At the r2SCAN with a full core hole level, an O atom (neighbours Zn at 1.95 Å (which has 4 O), Ga at 1.97 Å (4 O), Zn at 2.00 Å (4 O), Ga at 2.01 Å (4 O); 2.06 Å from the defect) at an O vacancy (charge +2; the missing O was bonded to 1 Ga and 2 Zn; nearest metals Ga at 1.8 Å, Zn at 2.1 Å, Zn at 2.2 Å, Ga at 3.2 Å and Zn at 3.5 Å) in amorphous ternary oxide containing gallium and zinc in a mole ratio of 1 to 1 (remark: such values missed their lab check; a learned potential made the glass) shows an O K-edge absorption onset shift relative to the same atom without the defect of 1.18 eV and an O K-edge NEXAFS centroid shift referenced to the same atom without the defect of -0.08 eV.

At the LAK with a full core hole on r2SCAN geometries level, an O atom (of a hydroxyl; neighbours In at 2.23 Å (which has 6 O), In at 2.24 Å (6 O), Zn at 2.34 Å (6 O); H at 0.974 Å; 0.97 Å from the defect) at interstitial H (charge +1; as a hydroxyl; nearest metals In at 2.4 Å, Zn at 2.5 Å, Zn at 2.6 Å, In at 2.6 Å and In at 2.6 Å) in amorphous 3:1:1 indium-gallium-zinc oxide (remark: such values missed their lab check; a learned potential made the glass) shows an O K-edge absorption onset shift relative to the same atom without the defect of 1.84 eV and an O K-edge NEXAFS centroid shift referenced to the same atom without the defect of 0.86 eV.

At the LAK with a full core hole on r2SCAN geometries level, an O atom (neighbours Zn at 1.91 Å (which has 5 O), Zn at 1.92 Å (4 O), In at 2.24 Å (4 O); 3.1 Å from the defect) at an O vacancy (charge 0; the missing O was bonded to 3 In; nearest metals In at 1.3 Å, In at 1.7 Å, In at 3.4 Å, Zn at 3.5 Å and In at 3.5 Å) in amorphous ternary oxide containing indium and zinc in a mole ratio of 2 to 1 (remark: such values missed their lab check; a learned potential made the glass; the structure isn't a minimum in HSE06; it may ionize in a larger cell; includes a lasting rearrangement of the glass) shows an O K-edge absorption onset shift relative to the same atom without the defect of -0.40 eV and an O K-edge NEXAFS centroid shift referenced to the same atom without the defect of 0.00 eV.

According to r2SCAN with a full core hole, an O atom (neighbours In at 2.02 Å (which has 5 O), In at 2.05 Å (5 O), In at 2.19 Å (6 O); 2.14 Å from the defect) at an O vacancy (charge +2; the missing O was bonded to 4 In; nearest metals In at 2.3 Å, In at 2.3 Å, In at 2.5 Å, In at 2.7 Å and Ga at 3.8 Å) in amorphous ternary oxide containing indium and gallium in a mole ratio of 2 to 1 (remark: such values missed their lab check; a learned potential made the glass) has an O K-edge absorption onset shift relative to the same atom without the defect of -0.97 eV and an O K-edge NEXAFS centroid shift referenced to the same atom without the defect of -0.10 eV.

According to r2SCAN with half a core hole, an O atom (of a hydroxyl; neighbours Zn at 2.02 Å (which has 4 O), Zn at 2.06 Å (4 O), In at 2.20 Å (5 O); H at 0.990 Å; 0.99 Å from the defect) at interstitial H (charge +1; as a hydroxyl; nearest metals Zn at 2.4 Å, Zn at 2.4 Å, Zn at 2.6 Å, Zn at 2.6 Å and In at 2.6 Å) in amorphous ternary oxide containing indium and zinc in a mole ratio of 1 to 3 (remark: such values missed their lab check; a learned potential made the glass) has an O K-edge absorption onset shift relative to the same atom without the defect of 1.88 eV and an O K-edge NEXAFS centroid shift referenced to the same atom without the defect of 1.46 eV.

At the r2SCAN with half a core hole level, an O atom (neighbours Zn at 1.94 Å (which has 3 O), Zn at 1.97 Å (3 O), Zn at 2.01 Å (4 O), Zn at 2.06 Å (4 O); 3.24 Å from the defect) at an O vacancy (charge 0; the missing O was bonded to 2 In and 2 Zn; nearest metals In at 1.3 Å, Zn at 2.1 Å, In at 2.4 Å, Zn at 3.1 Å and Zn at 3.1 Å) in amorphous 2:1:3 indium-gallium-zinc oxide (remark: such values missed their lab check; a learned potential made the glass) shows an O K-edge absorption onset shift relative to the same atom without the defect of -0.31 eV and an O K-edge NEXAFS centroid shift referenced to the same atom without the defect of 0.04 eV.

According to r2SCAN with a full core hole, an O atom (of a hydroxyl; neighbours Ga at 1.92 Å (which has 5 O), Ga at 1.95 Å (4 O); H at 0.989 Å; 0.99 Å from the defect) at interstitial H (charge +1; as a hydroxyl; nearest metals Ga at 2.4 Å, Ga at 2.4 Å, Ga at 2.4 Å, Ga at 2.5 Å and Ga at 2.9 Å) in amorphous ternary oxide containing gallium and zinc in a mole ratio of 5 to 1 (remark: such values missed their lab check; a learned potential made the glass) has an O K-edge absorption onset shift relative to the same atom without the defect of 1.93 eV and an O K-edge NEXAFS centroid shift referenced to the same atom without the defect of 0.71 eV.

At the LAK with a full core hole on r2SCAN geometries level, an O atom (neighbours Ga at 1.94 Å (which has 5 O), In at 2.20 Å (6 O), In at 2.22 Å (5 O), In at 2.46 Å (5 O); 1.55 Å from the defect) at an O vacancy (charge 0; the missing O was bonded to 2 In and 1 Ga; nearest metals Ga at 1.6 Å, In at 1.7 Å, In at 2.7 Å, In at 2.9 Å and Ga at 3.4 Å) in amorphous In-Ga oxide (In:Ga = 1:2) (remark: such values missed their lab check; a learned potential made the glass) shows an O K-edge absorption onset shift relative to the same atom without the defect of -0.86 eV and an O K-edge NEXAFS centroid shift referenced to the same atom without the defect of -0.49 eV.

According to LAK with a full core hole on r2SCAN geometries, an O atom (neighbours Ga at 1.85 Å (which has 4 O), Ga at 1.90 Å (5 O), In at 2.12 Å (6 O); 3.77 Å from the defect) at an O vacancy (charge +2; the missing O was bonded to 2 Ga and 1 Zn; nearest metals Zn at 2.0 Å, Ga at 2.4 Å, Ga at 3.0 Å, Zn at 3.5 Å and In at 3.6 Å) in amorphous 1:4:1 indium-gallium-zinc oxide (remark: such values missed their lab check; a learned potential made the glass) has an O K-edge absorption onset shift relative to the same atom without the defect of -0.71 eV and an O K-edge NEXAFS centroid shift referenced to the same atom without the defect of 0.99 eV.

At the LAK with a full core hole on r2SCAN geometries level, an O atom (neighbours In at 2.07 Å (which has 4 O), In at 2.14 Å (5 O), In at 2.17 Å (5 O); 2.42 Å from the defect) at an O vacancy (charge 0; the missing O was bonded to 4 In; nearest metals In at 1.8 Å, In at 2.0 Å, In at 2.4 Å, In at 2.7 Å and In at 3.9 Å) in amorphous In-Ga-Zn oxide (In:Ga:Zn = 10:1:1) (remark: such values missed their lab check; a learned potential made the glass) shows an O K-edge absorption onset shift relative to the same atom without the defect of -0.40 eV and an O K-edge NEXAFS centroid shift referenced to the same atom without the defect of -0.24 eV.

According to LAK with a full core hole on r2SCAN geometries, an O atom (neighbours Zn at 1.94 Å (which has 4 O), Zn at 1.95 Å (4 O), Zn at 1.97 Å (3 O), Zn at 2.01 Å (3 O); 2.65 Å from the defect) at an O vacancy (charge 0; the missing O was bonded to 4 Zn; nearest metals Zn at 1.5 Å, Zn at 1.8 Å, Zn at 2.0 Å, Zn at 2.4 Å and Zn at 3.2 Å) in amorphous In-Zn oxide (In:Zn = 1:5) (remark: such values missed their lab check; a learned potential made the glass) has an O K-edge absorption onset shift relative to the same atom without the defect of -0.16 eV and an O K-edge NEXAFS centroid shift referenced to the same atom without the defect of -0.10 eV.

According to r2SCAN with half a core hole, an O atom (neighbours Ga at 1.89 Å (which has 4 O), Zn at 1.95 Å (4 O), Ga at 1.95 Å (5 O); 2.87 Å from the defect) at an O vacancy (charge +2; the missing O was bonded to 1 In, 1 Ga and 2 Zn; nearest metals Zn at 2.6 Å, Zn at 2.9 Å, Ga at 3.1 Å, In at 3.1 Å and In at 3.4 Å) in amorphous 3:1:2 indium-gallium-zinc oxide (remark: such values missed their lab check; a learned potential made the glass; includes a lasting rearrangement of the glass) has an O K-edge absorption onset shift relative to the same atom without the defect of -0.36 eV and an O K-edge NEXAFS centroid shift referenced to the same atom without the defect of 0.20 eV.

At the LAK with a full core hole on r2SCAN geometries level, the O atom (of those within 4 Å) whose 1s level changes most at an O vacancy (charge 0) in amorphous In-Ga-Zn oxide (In:Ga:Zn = 1:2:1) (remark: such values missed their lab check; a learned potential made the glass; some sites include a lasting rearrangement of the glass) shows a mean shift of the O K-edge absorption onset relative to the same atom in the defect-free structure (32 sites) of -0.27 eV, a minimum signed shift among 32 sites of the O K-edge NEXAFS onset from that of the same atom in the defect-free cell of -1.27 eV, a change in onset energy of an atom's O K-edge absorption on introducing the defect, highest of 32 sites of 0.24 eV, a 1σ scatter of the energy shift of the O K-edge XAS onset over 32 sites of 0.33 eV, a mean shift of the O K-edge absorption onset for the 7 sites coordinated by 2 Ga and 1 Zn, relative to the same atom in the defect-free structure of -0.12 eV and a mean shift of the O K-edge absorption onset for the 3 sites coordinated by 2 In and 1 Ga, relative to the same atom in the defect-free structure of -0.42 eV.

According to r2SCAN with half a core hole, an O atom (neighbours Ga at 1.90 Å (which has 4 O), Ga at 2.02 Å (5 O), Zn at 2.06 Å (4 O), Zn at 2.12 Å (4 O); 3.36 Å from the defect) at an O vacancy (charge +2; the missing O was bonded to 1 Ga and 2 Zn; nearest metals Zn at 1.8 Å, Zn at 1.8 Å, Ga at 2.9 Å, Zn at 3.1 Å and Zn at 3.5 Å) in amorphous ternary oxide containing gallium and zinc in a mole ratio of 1 to 5 (remark: such values missed their lab check; a learned potential made the glass) has an O K-edge absorption onset shift relative to the same atom without the defect of -0.01 eV and an O K-edge NEXAFS centroid shift referenced to the same atom without the defect of -0.14 eV.

At the LAK with a full core hole on r2SCAN geometries level, an O atom (neighbours Zn at 2.01 Å (which has 4 O), In at 2.09 Å (4 O), In at 2.24 Å (5 O), In at 2.28 Å (6 O); 2.61 Å from the defect) at an O vacancy (charge 0; the missing O was bonded to 3 In and 1 Zn; nearest metals Zn at 1.6 Å, In at 2.1 Å, In at 2.3 Å, In at 2.8 Å and In at 2.9 Å) in amorphous 5:1:6 indium-gallium-zinc oxide (remark: such values missed their lab check; a learned potential made the glass) shows an O K-edge absorption onset shift relative to the same atom without the defect of -0.39 eV and an O K-edge NEXAFS centroid shift referenced to the same atom without the defect of -0.18 eV.

At the r2SCAN with a full core hole level, an O atom (neighbours Zn at 1.95 Å (which has 4 O), Zn at 1.98 Å (4 O), Zn at 2.01 Å (4 O), Zn at 2.02 Å (3 O); 3.26 Å from the defect) at an O vacancy (charge 0; the missing O was bonded to 4 Zn; nearest metals Zn at 1.5 Å, Zn at 1.6 Å, Zn at 1.9 Å, Zn at 2.2 Å and Zn at 3.1 Å) in amorphous ternary oxide containing gallium and zinc in a mole ratio of 1 to 2 (remark: such values missed their lab check; a learned potential made the glass) shows an O K-edge absorption onset shift relative to the same atom without the defect of -0.38 eV and an O K-edge NEXAFS centroid shift referenced to the same atom without the defect of -0.06 eV.